Calculated properties

Q: What does rev-vdW-DF2//r²SCAN+rVV10 give for initially clean anatase TiO₂(101) after substitution of 3.4 O atoms per nm², each by 2 Cl (1.16 nm² supercell)?
A: The vacuum potential energy step change from the unmodified surface, relative to the deep-slab potential is 1.09 eV.

Q: What does r²SCAN+rVV10 give for hydroxylated α-Al2O3(0001), with 15.3 bridging OH per nm², after adsorbing 1.5 HCl per nm² (1.37 nm² cell)?
A: The vacuum potential energy step change from the unmodified surface, relative to the deep-slab potential is 1.93 eV.

Task: estimate the rev-vdW-DF2//r²SCAN+rVV10 result for hydroxylated rutile SnO2(110), with 4.7 terminal OH and 4.7 bridging OH per nm², after replacing 7.0 OH per nm² by F (1.29 nm² cell) (remark: sensitive to the slab's thickness).
Answer: vacuum potential energy step change from the unmodified surface, relative to the deep-slab potential 1.74 eV

Task: estimate the rev-vdW-DF2//r²SCAN+rVV10 result for GaN(0001), with OH on three in four of the top Ga atoms and H2O on the rest, after replacing 5.7 OH per nm² by Br (1.05 nm² cell) (remark: a rebuilt layer, which a real surface needn't reach; the polar slab has an unscreened field; the starting surface has a lower form).
Answer: vacuum potential energy step change from the unmodified surface, relative to the deep-slab potential 0.68 eV

Task: estimate the HSE06//r²SCAN+rVV10 result for initially clean bixbyite In₂O₃(111) after adsorption of 6.8 HCl/nm² (1.78 nm² supercell) (remark: a rebuilt layer, which a real surface needn't reach).
Answer: vacuum potential energy step change from the unmodified surface, relative to the deep-slab potential 1.52 eV

Q: What does rev-vdW-DF2//r²SCAN+rVV10 give for Si(100)-(2×1) passivated with one H per dimer atom, in which 0.8 H/nm² have been swapped for Cl (1.18 nm² supercell) (remark: r2SCAN+rVV10 missed its lab check on level shifts)?
A: The vacuum potential energy step change from the unmodified surface, relative to the deep-slab potential is 0.20 eV.

Q: What does r²SCAN+rVV10 give for originally adsorbate-free amorphous HfO₂ following an uptake of 0.8 HCl per nm² (1.20 nm² supercell) (remark: one patch of a glass that a learned potential made)?
A: The vacuum potential energy step change from the unmodified surface, relative to the deep-slab potential is 0.08 eV.

Q: What does RPBE//r²SCAN+rVV10 give for initially bare AlN(10-10), after replacing 6.5 N per nm² by 3 F each (0.93 nm² cell) (remark: a rebuilt layer, which a real surface needn't reach)?
A: The vacuum potential energy step change from the unmodified surface, relative to the deep-slab potential is 1.94 eV.

Q: What does HSE06//r²SCAN+rVV10 give for β-Si₃N₄(0001) terminated by 6.0 OH and 6.0 NH per nm², after substitution of 2.0 OH per nm² by Cl (1.50 nm² supercell) (remark: the starting surface has a lower form)?
A: The vacuum potential energy step change from the unmodified surface, relative to the deep-slab potential is -0.11 eV.

Q: What does RPBE//r²SCAN+rVV10 give for α-cristobalite SiO2(101) with 4.9 single silanols per nm², after replacing 4.9 OH per nm² by Cl (1.63 nm² cell)?
A: The vacuum potential energy step change from the unmodified surface, relative to the deep-slab potential is 0.62 eV.

Task: estimate the HSE06//r²SCAN+rVV10 result for the clean p(2×2)-reconstructed Ge(100) surface with asymmetric (buckled) dimers after uptake of 0.8 HF/nm² (1.28 nm² supercell) (remark: r2SCAN+rVV10 missed its lab check on level shifts).
Answer: vacuum potential energy step change from the unmodified surface, relative to the deep-slab potential 0.31 eV

Q: What does r²SCAN+rVV10 give for the initially clean (101̄0) facet of wurtzite-phase ZnO with HCl adsorbed to an areal density of 0.7 × 10¹⁴ cm⁻² (1.34 nm² supercell)?
A: The vacuum potential energy step change from the unmodified surface, relative to the deep-slab potential is 0.11 eV.

Q: What does RPBE//r²SCAN+rVV10 give for a-InGaZnO₄ with surface OH (rearranged structure) after OH → F exchange at 6.9 sites/nm² (1.16 nm² supercell) (remark: one patch of a glass that a learned potential made)?
A: The vacuum potential energy step change from the unmodified surface, relative to the deep-slab potential is 1.68 eV.

Q: What does RPBE//r²SCAN+rVV10 give for Si₀.₅Ge₀.₅(100)-(2×1), one H per dimer atom, with 1.6 H per nm² then replaced by Cl (1.23 nm² supercell) (remark: one random arrangement of the alloy; r2SCAN+rVV10 missed its lab check on level shifts)?
A: The vacuum potential energy step change from the unmodified surface, relative to the deep-slab potential is 0.35 eV.

Task: estimate the HSE06//r²SCAN+rVV10 result for InP(110) slab, initially bare, with Cl surface coverage of 8.2 atoms per square nanometre (1.47 nm² supercell) (remark: a rebuilt layer, which a real surface needn't reach; r2SCAN+rVV10 missed its lab check on level shifts).
Answer: vacuum potential energy step change from the unmodified surface, relative to the deep-slab potential 1.69 eV